* gas-phase reaction SeH → Se + H: PBE0-D3(BJ) r(Se-H), leaving ligand, reactant geometry 1.468 Å, summed Wiberg-Mayer bond order to the departing ligand 0.99, relaxed bond force constant k$_{relaxed}$ for the bond that dissociates 346 N/m, q$_{Bader}$(leaving ligand) in the reactant -0.09 e, electronic dissociation energy to unrelaxed fragments 322 kJ mol⁻¹